DFT (r2SCAN) predicts that the (111) facet of Ba₂Ru₂O₇ (Fd3̄m) has a surface energy σ of 0.39 J/m2.

r2SCAN+rVV10 gives the (011) facet of PdSe₆I₂ (P1̄) a surface energy σ of 0.19 J/m2.

DFT (r2SCAN) gives the (001) facet of BaPd₃P₂ (C2/m) a surface energy σ of 0.74 J/m2.

DFT (r2SCAN) predicts that the (110) facet of monoclinic AgO (remark: may be polar) has a surface energy σ of 0.88 J/m2.

DFT (r2SCAN) predicts that the (101) facet of TiNiSi-type ScRuSi has a surface energy σ of 1.53 J/m2.

DFT (r2SCAN) predicts that the (211) facet of ScIn (P4/mmm) has a surface energy σ of 1.19 J/m2.

DFT (r2SCAN) gives the (310) surface of Hf2Ni (I4/mcm) (no spin) a surface energy σ of 2.08 J/m2.

r2SCAN+rVV10 predicts that the (011) facet of HfTi₂N₄ (Cmcm) has a surface energy σ of 2.26 J/m2.

DFT (r2SCAN) predicts that the (011̄8) facet of Ga₂Ti₅N₃ (R3̄m) has a surface energy σ of 1.99 J/m2.

DFT (r2SCAN) predicts that the (110) facet of Ce₃OsSi (Fmmm) has a surface energy σ of 1.00 J/m2.

r2SCAN+U predicts that the (100) facet of murdochite-type Ni₆MnO₈ has a surface energy σ of 1.18 J/m2.

DFT (r2SCAN) gives the (10-10) surface of Mg2Au3Ga (P-3m1) (remark: perhaps lowered by a distortion) a surface energy σ of 0.80 J/m2.

r2SCAN+rVV10 predicts that the (131) facet of BaPtAs₂ (Cmcm) has a surface energy σ of 0.79 J/m2.

DFT (r2SCAN) predicts that the (012) facet of Zr₂ZnAs (P2₁/m) has a surface energy σ of 1.50 J/m2.

DFT (PBEsol) predicts that the (310) facet of MgGa (I4₁/a) has a surface energy σ of 0.75 J/m2.

DFT (r2SCAN) predicts that the (101̄0) facet of LaRhHg (P6̄2m) has a surface energy σ of 0.86 J/m2.